DFT (r2SCAN) predicts that the (100) facet of Y-Ga compound YGa₆ (P4/nbm) has an E_vac − E_F of 4.08 eV.